- Al5As3Sb2 in Cm, (010) surface, 4.2 Å film: HSE electron affinity 3.5 eV
- (101) Ge surface in P4$_{2}$/mnm, 9.7 Å thick hydrogen-passivated film: rev-vdW-DF2 electron affinity 3.8 eV
- (100) LaO$_{2}$TeY surface in I4mm, d$_{slab}$ = 4.0 Å: r²SCAN electron affinity 1.6 eV
- (001) scheelite-type CaMoO$_{4}$ surface, d$_{slab}$ = 8.5 Å: HSE06@PBE electron affinity 3.3 eV
- (100) CdHgOSe surface in Pca2$_{1}$, d$_{slab}$ = 6.7 Å: r2SCAN+rVV10 electron affinity 4.8 eV
- (010) ordered In$_{0.2}$Ga$_{0.8}$As surface in Cm, d$_{slab}$ = 6.1 Å: HSE12s electron affinity 4.6 eV
- (100) ordered RbCl$_{0.2}$I$_{0.8}$ surface in Immm, d$_{slab}$ = 10.0 Å: GGA-PBEsol electron affinity 1.8 eV
- (11$\bar{2}$0) ordered Ga$_{0.6}$Al$_{0.4}$P$_{0.4}$Sb$_{0.6}$ surface in R3m, d$_{slab}$ = 6.2 Å: HSE electron affinity 4.6 eV
- ClH$_{2}$La in R$\bar{3}$m, nanosheet, 1L: PBEsol+D3 electron affinity 3.8 eV
- NaAg2Cl3 in I4/mmm, (100) surface, 7.8 Å film: HISS electron affinity 3.0 eV
- HfGeO4 in P-421m, (100) surface, 6.9 Å film: TASK electron affinity 2.8 eV
- (11$\bar{2}$0) CSScY surface in R3m, d$_{slab}$ = 5.3 Å: GGA-PBEsol electron affinity 3.1 eV
- (010) ClF$_{2}$GeK surface in P2$_{1}$/m, d$_{slab}$ = 11.7 Å: HISS electron affinity 1.9 eV
- Hf$_{2}$S$_{6}$Sn in P$\bar{3}$1m, nanosheet, 3-layer-thick film: TM electron affinity 5.7 eV
- (100) Br$_{4}$HK$_{5}$ surface in I4/mmm, d$_{slab}$ = 9.2 Å: HSE electron affinity 1.3 eV
- (11$\bar{2}$0) Br$_{6}$KNaTe surface in P312, d$_{slab}$ = 11.0 Å: EV93 electron affinity 4.8 eV
- (111) vacancy-ordered double perovskite Br$_{6}$Cs$_{2}$Hf surface, d$_{slab}$ = 18.7 Å: rMS-RPBEl electron affinity 2.6 eV
- (001) N$_{3}$NbSr$_{2}$ surface in C2/c, d$_{slab}$ = 6.2 Å: HSE electron affinity 1.9 eV
- Te$_{2}$W in P$\bar{6}$m2, nanosheet, 2-layer-thick film: LDA+SOC electron affinity 4.0 eV
- (101) BaCl$_{4}$Pb surface in P4/mmm, d$_{slab}$ = 16.3 Å: rSCAN electron affinity 3.7 eV
- (11$\bar{2}$0) Ba$_{2}$SnTe$_{3}$ surface in P$\bar{3}$m1, d$_{slab}$ = 9.5 Å: r²SCAN electron affinity 2.4 eV
- ordered Hf$_{0.8}$Zr$_{0.2}$S$_{0.8}$Se$_{1.2}$ in Cm, nanosheet, 1L: LDA electron affinity 5.4 eV
- (010) O$_{3}$SrV surface in P2$_{1}$/m, d$_{slab}$ = 7.9 Å: r²SCAN electron affinity 2.3 eV
- (11$\bar{2}$0) In$_{4}$P$_{4}$SZn surface in R3m, d$_{slab}$ = 6.2 Å: WC electron affinity 4.5 eV